crystal; system; theory; remark; isotropic ¹⁷O hyperfine coupling [MHz]; principal ¹⁷O hyperfine value (smallest in size) [MHz]; principal ¹⁷O hyperfine value (middle in size) [MHz]; principal ¹⁷O hyperfine value (largest in size) [MHz]
amorphous form of InGaZnO₄; "O atom (neighbours Zn at 2.07 Å (which has 5 O), In at 2.09 Å (4 O), In at 2.12 Å (5 O), Zn at 2.13 Å (4 O); 2.48 Å from the defect) at an O vacancy holding one H (charge 0; as H on metal; the missing O was bonded to 2 In and 1 Zn; nearest metals In at 2.0 Å, In at 2.0 Å, Zn at 2.2 Å, Ga at 2.9 Å and Ga at 3.0 Å)"; r2SCAN; "not checked against measurements; a learned potential made the glass; it may ionize in a larger cell; this form is never the stable one in HSE06"; -27.9; -17.7; -18.3; -47.7
amorphous mixed oxide of indium, gallium and zinc in the atomic proportions 4:1:1; "O atom (neighbours In at 2.08 Å (which has 4 O), In at 2.11 Å (6 O), Zn at 2.11 Å (4 O), In at 2.25 Å (6 O); 2.93 Å from the defect) at an O vacancy with one H 4.0 Å away (charge 0; as H on metal; the missing O was bonded to 3 In and 1 Ga; the metals nearest to the vacant site are In at 1.8 Å, In at 1.9 Å, In at 2.5 Å, In at 3.3 Å and In at 3.4 Å)"; LAK on r2SCAN geometries; "not checked against measurements; a learned potential made the glass; it may ionize in a larger cell; this form is never the stable one in HSE06"; -70.0; -54.0; -55.0; -100